DFT results

Within BEEF-vdW, La4Ga2Pb3Ge3 (space group C2) is found to have a D(E) averaged from about 0.4 eV below to about 0.4 eV above EF of 0.541 states/eV per atom.

Within DFT (r2SCAN), Zn4Mg2SrBaGe4 (space group C2/m) is found to have a D(E) averaged from about 0.4 eV below to about 0.4 eV above EF of 0.149 states/eV per atom, a max. Γ phonon freq. (computed cell) of 234.4 1/cm and a mixing energy relative to SrMgZn2Ge2 and BaMgZn2Ge2 in the P-3m1 structure of 4.495 meV/atom.

Within hybrid DFT (HSE06), SnZrTiWS8 (space group P-1) is found to have a D(E) averaged from about 0.4 eV below to about 0.4 eV above EF of 0.244 states/eV per atom.

ZnPt2La2 (space group C2/m) was studied in DFT (PBEsol), where its D(E) averaged from about 0.4 eV below to about 0.4 eV above EF equals 0.690 states/eV per atom and its max. Γ phonon freq. (computed cell) equals 180.8 1/cm.

YGe (space group P21/m) was studied in DFT (PBEsol), where its D(E) averaged from about 0.4 eV below to about 0.4 eV above EF equals 0.510 states/eV per atom and its max. Γ phonon freq. (computed cell) equals 214.4 1/cm.

V4Ta5Hf3 (space group I4mm) was studied in hybrid DFT (HSE06), where its D(E) averaged from about 0.4 eV below to about 0.4 eV above EF equals 0.890 states/eV per atom and its mixing energy relative to Ta2V and Hf2V in the P4/nmm structure equals 44.18 meV/atom.

Within DFT (r2SCAN), Ir3Nb (space group R-3m) is found to have a D(E) averaged from about 0.4 eV below to about 0.4 eV above EF of 0.392 states/eV per atom, a shear modulus (VRH average) of 224.5 GPa, an E_VRH of 552.3 GPa, a C11 of 665.4 GPa, a C12 of 193.8 GPa and a C13 of 164.1 GPa.

Within SG4, MgLaScIn (space group Imm2) is found to have a D(E) averaged from about 0.4 eV below to about 0.4 eV above EF of 0.776 states/eV per atom.

Within DFT (PBEsol), Pt2NiBa2 (space group P-3m1) is found to have a D(E) averaged from about 0.4 eV below to about 0.4 eV above EF of 0.896 states/eV per atom, a shear modulus (VRH average) of 12.70 GPa, an E_VRH of 32.83 GPa, a C11 of 99.84 GPa, a C12 of 25.89 GPa and a C13 of 3.78 GPa.

HfSe (space group P4/nmm) was studied in rev-vdW-DF2, where its D(E) averaged from about 0.4 eV below to about 0.4 eV above EF equals 0.483 states/eV per atom.

LaMoO4 (space group C2/c) was studied in DFT (r2SCAN), where its D(E) averaged from about 0.4 eV below to about 0.4 eV above EF equals 0.206 states/eV per atom, its spin polarization ratio near the Fermi energy equals 97.06 %, its shear modulus (VRH average) equals 52.40 GPa, its E_VRH equals 138.1 GPa, its maximum local spin moment equals 0.542 μ_B and its Poisson's ratio (Voigt–Reuss–Hill average) equals 0.318.

Within HISS+SOC, PdNiLaAs2 (space group F222) is found to have a D(E) averaged from about 0.4 eV below to about 0.4 eV above EF of 0.249 states/eV per atom and a mixing energy relative to LaNi2As2 and LaPd2As2 in the I4/mmm structure of 43.80 meV/atom.

MoTiW2Te8 (space group P-6m2) (under uniaxial strain of -1.5% in the [11-20] direction) was studied in r²SCAN+SOC, where its D(E) averaged from about 0.4 eV below to about 0.4 eV above EF equals 0.229 states/eV per atom.

PbAlHf4 (space group I422) was studied in DFT (PBEsol), where its D(E) averaged from about 0.4 eV below to about 0.4 eV above EF equals 0.709 states/eV per atom and its max. Γ phonon freq. (computed cell) equals 372.9 1/cm.

Within GAM, delta-NiIn (space group Pm-3m) is found to have a D(E) averaged from about 0.4 eV below to about 0.4 eV above EF of 0.521 states/eV per atom.

Within DFT (PBEsol), Lu2Ba3O7 (space group I4/mmm) (12 GPa) is found to have a D(E) averaged from about 0.4 eV below to about 0.4 eV above EF of 0.637 states/eV per atom.